PET-MAD (a learned potential) run on atomic oxygen on the Re monolayer supported on W(110) at a strain of -2% finished: O adsorption energy at 1/4 ML = -3.96 eV, O adsorption energy from 1/4 to 1/2 ML = -4.04 eV, O adsorption energy from 1/2 to 1 ML = -3.50 eV, upright O vibration at 1/4 ML = 500 cm⁻¹